DFT results

compound	symmetry	case	method	remark	result
HfZnN2	#156	Cu at an interstitial site	r2SCAN	-	excess volume of the cell with one added Cu atom over the pristine cell 7.0 Å^3; change in total magnetization of the cell upon insertion of one Cu atom 0.00 Bohr magnetons
Ga5CuO8	#216	Cu self-interstitial	r2SCAN	-	excess volume of the cell with one added Cu atom over the pristine cell 18.6 Å^3; change in total magnetization of the cell upon insertion of one Cu atom 0.98 Bohr magnetons
Hf8C4N	#166	Cu at an interstitial site	r2SCAN	with one C atom pushed out of its site	excess volume of the cell with one added Cu atom over the pristine cell 14.7 Å^3
V2TaC2	#166	Cu at an interstitial site	r2SCAN	with one C atom pushed out of its site	excess volume of the cell with one added Cu atom over the pristine cell 10.5 Å^3
Ruddlesden–Popper Ti3Sr4O10	-	Cu at an interstitial site	r2SCAN	-	excess volume of the cell with one added Cu atom over the pristine cell 14.8 Å^3; change in total magnetization of the cell upon insertion of one Cu atom 0.00 Bohr magnetons
ordered In0.75Al0.25N	#8	Cu at an interstitial site	r2SCAN	-	excess volume of the cell with one added Cu atom over the pristine cell 18.3 Å^3; change in total magnetization of the cell upon insertion of one Cu atom 0.00 Bohr magnetons